low-density amorphous InGaZnO4 (5.24 g/cm³), O atom (bonded to 2 In, 1 Ga and 1 Zn; 2.59 Å from the defect) at an O vacancy holding two H (charge 0; as two H on metals; the missing O was bonded to 2 In and 2 Zn; nearest metals In at 1.9 Å, In at 2.2 Å, Zn at 2.3 Å, Zn at 2.3 Å and Ga at 3.4 Å) by r²SCAN (remark: not checked against measurements; a learned potential made the glass; with the core hole its sign may differ) => initial-state O 1s core-level shift (CLS) from the mean O binding energy in the defect-free film 0.07 eV, initial-state O 1s core-level binding energy shift relative to the same atom in the defect-free structure 0.20 eV